First-principles data

At the PBE+D3(BJ) level, stannous oxide in Pmn21 shows a crystallographic density D_x of 6.033 g cm⁻³ and a mean nearest-neighbour distance of 2.153 Å. As measured, SnO (tetragonal, P4/nmm) has a density of 6.446 g/cm³ (273 K).
At the PBE level, Cu6STeCl2 in C2 shows a crystallographic density D_x of 5.429 g cm⁻³, a mean nearest-neighbour distance of 2.321 Å, a lattice parameter a of 6.501 Å, a b lattice parameter of 6.494 Å, a unit cell dimension c of 8.867 Å and a conventional unit-cell parameter β of 91.53 deg.
At the PBE level, SrMgH4 in P4/mmm shows a crystallographic density D_x of 2.556 g cm⁻³, a mean nearest-neighbour distance of 2.243 Å, a lattice parameter a of 3.724 Å, a unit cell dimension c of 5.432 Å and a ⟨d_NN⟩ (H site, 9-fold coordination) of 2.461 Å.
According to PBEsol, cubic sodium tetraselenoantimonate ((001)-plane biaxial strain: +2%) has a crystallographic density D_x of 4.040 g cm⁻³, a mean nearest-neighbour distance of 2.715 Å, a minimum distance from Sb to its nearest neighbors of 2.503 Å, a longest Sb–neighbour distance in the first coordination sphere of 2.503 Å and a strain perpendicular to the (001) plane of -1.494 %.
According to PBE, Pb7S4Se3 in R-3m (R-3m ordering, 14% unlike pairs) has a crystallographic density D_x of 7.619 g cm⁻³, a mean nearest-neighbour distance of 3.040 Å, a lattice parameter a of 4.307 Å and a unit cell dimension c of 73.88 Å.
At the PBE level, GaAlO3 in Pm-3m shows a crystallographic density D_x of 4.845 g cm⁻³, a mean nearest-neighbour distance of 1.989 Å, a lattice parameter a of 3.674 Å and a ⟨d_NN⟩ (Ga site, 12-fold coordination) of 2.598 Å.
According to rVV10, GeTi3C3Sn in P3m1 has a crystallographic density D_x of 4.750 g cm⁻³, a mean nearest-neighbour distance of 2.163 Å, a lattice parameter a of 3.599 Å, a unit cell dimension c of 11.56 Å and a first-shell ⟨d⟩ at the Ti site of 2.088 Å.
At the PBE level, KScNb2O6 in Amm2 shows a crystallographic density D_x of 4.604 g cm⁻³, a mean nearest-neighbour distance of 2.086 Å, a lattice parameter a of 8.001 Å, a b lattice parameter of 5.574 Å, a unit cell dimension c of 5.918 Å and a ⟨d_NN⟩ (Nb site, 6-fold coordination) of 2.028 Å.
According to PBE, Eu3FeO in Pm-3m has a crystallographic density D_x of 7.271 g cm⁻³, a mean nearest-neighbour distance of 2.674 Å, a lattice parameter a of 4.940 Å and a ⟨d_NN⟩ (Fe site, 12-fold coordination) of 3.493 Å.
According to PBEsol, palladium diarsenide in C2/c has a crystallographic density D_x of 7.316 g cm⁻³, a mean nearest-neighbour distance of 2.431 Å, a lattice parameter a of 7.005 Å, a b lattice parameter of 6.214 Å, a unit cell dimension c of 6.216 Å and a conventional unit-cell parameter β of 120.7 deg. Experimentally, PdAs2 (pyrite, Pa-3) has a density of 7.93 g/cm³ (single crystal, calculated from the measured unit cell).
At the PBEsol level, TaAl12 in Im-3 shows a crystallographic density D_x of 3.799 g cm⁻³, a mean nearest-neighbour distance of 2.756 Å, a lattice parameter a of 7.613 Å and a ⟨d_NN⟩ (Ta site, 12-fold coordination) of 2.756 Å.
According to PBE, PtPd2RuSi4 in Pm has a crystallographic density D_x of 8.757 g cm⁻³, a mean nearest-neighbour distance of 2.429 Å, a lattice parameter a of 5.624 Å, a b lattice parameter of 3.347 Å, a unit cell dimension c of 6.259 Å and a conventional unit-cell parameter β of 90.16 deg.
According to PBE+D3(BJ), MgHgCl4 in P-4m2 (P = 4 GPa) has a crystallographic density D_x of 4.608 g cm⁻³, a mean nearest-neighbour distance of 2.446 Å, a minimum distance from Mg to its nearest neighbors of 2.385 Å, a longest Mg–neighbour distance in the first coordination sphere of 2.385 Å and a volumetric change of -18.65 %.
According to PBE, Cs2IBr in P4/mmm has a crystallographic density D_x of 4.225 g cm⁻³, a mean nearest-neighbour distance of 3.891 Å, a lattice parameter a of 4.525 Å, a unit cell dimension c of 9.070 Å and a ⟨d_NN⟩ (I site, 8-fold coordination) of 3.986 Å.
According to PBE, V6GaSi in Pm-3 (-1.5% biaxial strain in the (001) plane) has a crystallographic density D_x of 6.319 g cm⁻³, a mean nearest-neighbour distance of 2.384 Å, a minimum distance from Ga to its nearest neighbors of 2.646 Å, a longest Ga–neighbour distance in the first coordination sphere of 2.687 Å and a strain perpendicular to the (001) plane of 1.680 %.
According to LDA, Cd4GeS3Te2 in I4mm has a crystallographic density D_x of 6.316 g cm⁻³, a mean nearest-neighbour distance of 2.611 Å, a lattice parameter a of 3.882 Å, a unit cell dimension c of 30.49 Å and a ⟨d_NN⟩ (Ge site, 5-fold coordination) of 2.674 Å.